ordered Ga₀.₇₅Al₀.₂₅Sb in Amm2, under uniaxial strain of +2.4% in the [001] direction
functional: DFT-PBEsol
lowest Γ-point phonon frequency excluding acoustic modes (imaginary reported as negative): 40.33 cm⁻¹

orthorhombic Sb₂Se₃, under uniaxial strain of -1% in the [001] direction
functional: HSE06+D3
lowest Γ-point phonon frequency excluding acoustic modes (imaginary reported as negative): 14.30 cm⁻¹

CaAsN in P21/m
functional: DFT-r2SCAN
lowest Γ-point phonon frequency excluding acoustic modes (imaginary reported as negative): 87.07 cm⁻¹

RbRhF6 in R-3m
functional: PET-OMat-S (machine-learned potential)
lowest Γ-point phonon frequency excluding acoustic modes (imaginary reported as negative): 37.25 cm⁻¹

HfFeIrIn in F4̄3m, under biaxial strain of -1.2% in the (110) plane
functional: DFT-r2SCAN
lowest Γ-point phonon frequency excluding acoustic modes (imaginary reported as negative): 161.5 cm⁻¹

CrNi₃S₄ in P4̄3m
functional: DFT-PBEsol
lowest Γ-point phonon frequency excluding acoustic modes (imaginary reported as negative): 103.4 cm⁻¹

ordered Ge₀.₆Si₀.₄ in R3̄m, (0001) biaxial strain, ε_∥ = +4.5%, ε_⊥ = 0
functional: PET-OMAD-S (machine-learned potential)
lowest Γ-point phonon frequency excluding acoustic modes (imaginary reported as negative): 52.69 cm⁻¹

HfTiSe₂Te₂ in P3m1, under biaxial strain of -1% in the (0001) plane
functional: r2SCAN+rVV10
lowest Γ-point phonon frequency excluding acoustic modes (imaginary reported as negative): 22.18 cm⁻¹

NbRhCu₄ in F4̄3m, P = 6 GPa
functional: PET-MAD-S 1.6 (machine-learned potential)
lowest Γ-point phonon frequency excluding acoustic modes (imaginary reported as negative): 116.5 cm⁻¹

ordered Ga₀.₅Al₀.₅Te in Pnma
functional: DFT-r2SCAN
lowest Γ-point phonon frequency excluding acoustic modes (imaginary reported as negative): 23.44 cm⁻¹
average κ_L at 300 K: 1.280 W/m-K
isotopically pure lattice thermal conductivity κ_pure at 300 K, averaged over x, y and z: 1.287 W/m-K

Rh₃CoGa₂ in P2/m
functional: DFT-r2SCAN
lowest Γ-point phonon frequency excluding acoustic modes (imaginary reported as negative): 86.70 cm⁻¹

A15 Mo₃Sn, under biaxial strain of -3% in the (001) plane
functional: DFT-r2SCAN
lowest Γ-point phonon frequency excluding acoustic modes (imaginary reported as negative): 102.8 cm⁻¹

HfTa2V3C6 in P4mm
functional: DFT-PBEsol
lowest Γ-point phonon frequency excluding acoustic modes (imaginary reported as negative): 83.92 cm⁻¹

FrKF₂ in R3̄m, under biaxial strain of -3.6% in the (0001) plane
functional: DFT-r2SCAN
lowest Γ-point phonon frequency excluding acoustic modes (imaginary reported as negative): 67.73 cm⁻¹
average ε_∞: 2.319
long-wavelength index of refraction (isotropic average): 1.523
n_e − n_o: -0.038

YAgOS in R-3m
functional: DFT-PBEsol
lowest Γ-point phonon frequency excluding acoustic modes (imaginary reported as negative): 77.40 cm⁻¹

TaCuZn2 in P4/mmm
functional: HISS
lowest Γ-point phonon frequency excluding acoustic modes (imaginary reported as negative): 117.8 cm⁻¹